r²SCAN ΔSCF run on melt-quenched amorphous InGaZnO4 (quench rate 3 K/ps), In atom (with a share of the trapped electrons; neighbours O at 2.19, 2.19, 2.37 and 2.38 Å; nearest metal Ga at 2.64 Å; 4.89 Å from the defect) at an O vacancy holding one H (charge -1; as H on metal; the missing O was bonded to 1 In, 1 Ga and 1 Zn; nearest metals Zn at 1.7 Å, In at 2.0 Å, Ga at 2.6 Å, Ga at 3.4 Å and Ga at 3.6 Å) (remark: not checked against measurements; a learned potential made the glass; metals trap two of the electrons, and in HSE06 such forms are almost never as stable as charge +1; without the cell's charged background, about 0.2 eV higher per unit of positive charge) finished: In 3d binding energy relative to the average for indium in the defect-free film = -0.25 eV
r²SCAN+rVV10//rev-vdW-DF2 run on SiH3Cl adsorbed on a silicon-terminated Mo3Si(110) slab precovered with 8.9 chlorine atoms per nm², 1.35 nm² cell (remark: the same calculation in rev-vdW-DF2 missed its lab check on clean surfaces; it binds differently on the clean surface) finished: change in adsorbate binding energy from the clean surface (positive = weakened, negative = strengthened) = 1.36 eV
DFT-r2SCAN run on Co substituting for Si at the (114)[1-10] symmetric tilt grain boundary in C11b WSi2, substituting on the most compressed Si site, one solute atom per 0.82 nm² (remark: not checked against measurements; may not be fully relaxed) finished: ΔE_seg from a substitutional site in bulk WSi2 (negative = attractive) = -0.87 eV
r²SCAN+rVV10 run on short-circuited metal-ferroelectric-metal capacitor with (001)-oriented Pca21 HfO2 and RuAl(110) electrodes, 8 cation planes thick, CsCl-type RuAl strained to fit the film, abrupt single-domain model, polarization counted from cubic fluorite, polarized from bottom to top, with one O moved from the film's outermost layer into the electrode at the bottom interface, one per 79 Å², neutral cell, planes counted from the interface that the polarization points away from (remark: not checked against measurements) finished: defect-induced band shift in cation layer 7 with respect to the Fermi level = 0.01 eV, defect-induced band shift in cation layer 8 with respect to the Fermi level = 0.00 eV
HSE06 ΔSCF run on HfO2/SiO2 bilayer on (110) silicon, O atom (bonded to 2 Si at 1.62 to 1.63 Å with an angle of 132°; 2.6 Å from the defect's centre; 2.2 Å into the amorphous SiO2 from the SiO2/HfO2 interface nearest the channel's upper face) at an O vacancy (charge 0; 1.0 Å into the amorphous SiO2 from the SiO2/HfO2 interface nearest the channel's upper face) in a stack (remark: atoms' shifts narrowly missed their lab check; one small model of the interface) finished: defect-induced shift in the O 1s binding energy of the same atom = -0.63 eV
rev-vdW-DF2 run on Ru(PF3)4 on I/Ru(0001) at an I precoverage of 2.5 atoms/nm², 1.59 nm² cell (remark: this method missed its lab check on clean surfaces; an adsorbed state may be short-lived; the layer has a lower arrangement that the search missed; the search may have missed a lower arrangement of the layer) finished: ΔE_form (ref. Ru(s), HF(g), PH3(g), H2(g)) = -9.62 eV
optB86b-vdW on r²SCAN geometries run on titanium disilicide [Cmcm], vacancy-mediated tantalum diffusion, on Ti's site, paired with a vacancy of Ti, axes a < c < b, rich limits set by the pure elements or spontaneous vacancies, ignoring other compounds (remark: the same calculation in r2SCAN missed its lab check; an upper bound; diffusion in real samples may be far faster) finished: activation energy of diffusion with equilibrium vacancies, Ti-rich = 7.95 eV, activation energy of diffusion with equilibrium vacancies, Si-rich = 6.26 eV
DFT-HSE06 run on m-zirconium(IV) oxide, Ru_Zr, charge 0, spin 1, about C1 symmetry, nucleus: O with 1 Ru at 1.89 Å and 2 Zr at 2.11 to 2.21 Å, 1.89 Å from the atom with the most spin finished: ¹⁷O HFC principal value Aii (lowest in magnitude) = 8.82 MHz, ¹⁷O HFC principal value Aii (second largest in magnitude) = -9.81 MHz, oxygen-17 hyperfine interaction tensor eigenvalue farthest from zero = -17.8 MHz, core spin-polarisation contribution to A_iso(¹⁷O) = 10.5 MHz
r²SCAN + one-dimensional multiphonon theory with HSE06 coupling run on bixbyite In2O3 [Ia-3], Co on In's site, on the In site with 6 O neighbours at a mean 2.18 Å, net spin 4 μB at charge 0 and 3 μB at charge -1 (remark: the spin is unsure; a lower electronic state was found; the carrier changes its orbital on the way; a real capture probably passes through an excited state; one charge would lose its carrier to a band; other routes probably dominate; such values missed their lab check badly, and real capture can be far faster) finished: electron capture cross section by direct multiphonon emission at 300 K for the defect in charge state 0 = 8.4e-22 cm²
DFT-r2SCAN run on amorphous 4:2:3 indium-gallium-zinc oxide, In atom (bonded to 5 O; 3.78 Å from the defect) at an O vacancy with one H 3.4 Å away (charge -1; as H on metal; the missing O was bonded to 1 In, 1 Ga and 2 Zn; the metals nearest to the vacant site are In at 1.4 Å, In at 2.1 Å, In at 2.1 Å, Zn at 3.0 Å and Ga at 3.4 Å) (remark: such values missed their lab check, which had only other elements; a learned potential made the glass; metals trap two of the electrons, and in HSE06 such forms are almost never as stable as charge +1) finished: ¹¹⁵In C_Q = -185 MHz, quadrupole asymmetry parameter η = 0.64
rev-vdW-DF2 run on cyclopentadienyl on the Ir(100) surface, 1.86 nm² cell (remark: a forced packing, past saturation) finished: work function at an adsorbate density of 3.8 nm⁻² = 3.84 eV, mean atoms-in-molecules (Bader) net charge per adsorbate at 3.8 per square nanometre = -0.31 e, work function at an adsorbate density of 4.3 nm⁻² = 4.02 eV, mean atoms-in-molecules (Bader) net charge per adsorbate at 4.3 per square nanometre = -0.27 e, work function at an adsorbate density of 4.8 nm⁻² = 3.97 eV, mean atoms-in-molecules (Bader) net charge per adsorbate at 4.8 per square nanometre = -0.26 e
RPBE//r²SCAN+rVV10 run on MgO(111) hydroxylated to 13.1 bridging OH per nm², reaction O-H* + MoO2Cl2 → O-MoO2Cl* + HCl (first ligand exchange), 0.91 nm² cell (remark: r2SCAN+rVV10 missed its lab check on barriers) finished: reverse activation energy, taken as the largest rise from a minimum to a saddle point = 0.79 eV
r²SCAN+rVV10 run on amorphous Ga2O3 network, reaction Ga-O + NH3 → Ga-NH2 + H-O of one molecule with one Ga-O bond, at one 2.01 Å bond picked as typical, with the attacked Ga bonded to 6 O, and the leaving O to 3 Ga at angles of 112° and 136° to the bond (remark: barely checked against measurements; a learned potential made the glass; other bonds change too; probably about 0.2 eV too low, to judge by coupled cluster on molecules; the search is unsure in glasses with a metal; includes a lasting rearrangement of the glass; a higher saddle may lie on the way) finished: E(TS) − E(free molecule) − E(empty glass) = 2.05 eV
DFT-r2SCAN run on amorphous oxide of In and Zn in the atomic ratio 5:1, O atom (bonded to 2 In and 2 Zn; 3.64 Å from the defect) at interstitial H (charge +1; as a hydroxyl; nearest metals Zn at 2.5 Å, In at 2.6 Å, In at 2.6 Å, In at 3.0 Å and Zn at 3.2 Å) (remark: such values missed their lab check; a learned potential made the glass; the sign means little, as η is near 1) finished: ¹⁷O C_Q = 1.68 MHz, quadrupole asymmetry parameter η = 0.90
r²SCAN+rVV10 run on bare Rh(111) slab, Cl atom (bonded to 3 Rh of the surface) of the adsorbed product of the step MoOCl4 → MoOCl3* + Cl*, coverage 1.01 per nm² (remark: the product may have lower forms) finished: length of the shortest bond from chlorine to surface rhodium = 2.43 Å, longest Cl–Rh bond length to the surface = 2.45 Å, height above the topmost non-hydrogen atom of the adsorbate-free surface = 1.9 Å
DD-RSH-CAM run on InAlP2 [P-4m2], Nb_Al (remark: less sure for a partly filled d or f shell) finished: (+/0) charge transition level above the VBM = 0.83 eV, (+/0) charge transition level below the CBM = 1.55 eV, (0/-) charge transition level above the VBM = 2.17 eV, (0/-) charge transition level below the CBM = 0.21 eV